## VWPt2 in Cmmm
r²SCAN results
maximum spin moment within an atomic sphere: 1.26 μ_B

## YTiF₆ in Immm, #71
HSE06 results
calculated bandgap energy: 3.1 eV

## Fe₂MnAl in I4mm, #107
r²SCAN results
distance between nearest iron atoms: 2.56 Å
shortest Mn–Al distance: 2.56 Å

## CuAg₆ in I4/mmm, #139
r²SCAN results
modulus of elasticity in shear: 30.5 GPa
Young modulus: 83.6 GPa
Poisson's ratio: 0.37
mass density: 10.2 g cm⁻³
modulus of hydrostatic compression: 109 GPa
Ranganathan–Ostoja-Starzewski anisotropy index: 1.5

## CuCdF₄ in I4/mcm, #140
r²SCAN results
electron eff. mass (ab plane): 41 m0

## NaEu(SO₄)₂ in P2₁/m, #11
r²SCAN results
total magnetic moment per atom: 0.5 μB/atom

## TlErS₂ in R3̄m, #166
r2SCAN+rVV10 results
B/G ratio: 1.73
longitudinal sound velocity: 3.67 km s⁻¹
vt: 2.10 km s⁻¹
Debye sound velocity vD: 2.33 km s⁻¹
θ_Debye: 237 K
minimum lattice thermal conductivity: 0.51 W/m-K

## Ba₂CaF₆ in Immm, #71
r²SCAN results
principal component of the electric field gradient at the barium site: -3.14 ×10²¹ V/m²
asymmetry parameter of the electric field gradient at Ba: 0.22
size of the Ba NMR quadrupolar coupling CQ: 17.9 MHz
position of the highest-frequency peak in the barium NQR spectrum: 9.03 MHz
principal component of the electric field gradient at the calcium site: -1.17 ×10²¹ V/m²
asymmetry parameter of the electric field gradient at Ca: 0.28

## Tl₂TiW₃O₁₂ in C2, #5
r²SCAN results
E_f: -2.3 eV/atom

## ScMg in Pmmn, #59
r²SCAN results
E_f: 0.0 eV/atom

## CrRuRh6 in P4/mmm
r²SCAN results
distance between nearest rhodium atoms: 2.66 Å
shortest Ru–Rh distance: 2.67 Å
shortest Cr–Rh distance: 2.68 Å

## Fr₂(NH₃)H₂ in Cm, #8
HSE06 results
calculated minimum direct band gap: 3.57 eV
calculated E_gap with SO coupling: 3.52 eV
calculated direct band gap with SOC: 3.55 eV